Simulation summary

At the r²SCAN level, Al2PAs [R3m, #160] ((0001)-plane biaxial strain: +1.2%) shows an energy relative to the unstrained cell of 3.488 meV/atom and a mean in-plane stress, positive in tension of 2.158 GPa. At the GFN1-xTB (tight binding) level, WSe3 [P-421m, #113] ((001)-plane biaxial strain: +0.8%) (remark: doubtful: it relaxed to a cell whose proportions differ from the given one's by over 8%) shows an energy relative to the unstrained cell of 0.203 meV/atom and a mean in-plane stress, positive in tension of 0.128 GPa. According to PBE, CLYC (Cs2LiYCl6) ((110) plane strained biaxially by +1%, remaining dimensions unchanged) has an energy relative to the unstrained cell of 0.656 meV/atom and a mean in-plane stress, positive in tension of 0.430 GPa. According to PET-OMat-S+D3(BJ) (machine-learned potential), Au4InBi [R3, #146] ((0001)-plane biaxial strain: -4.5%) has an energy relative to the unstrained cell of 36.63 meV/atom and a mean in-plane stress, positive in tension of -6.605 GPa.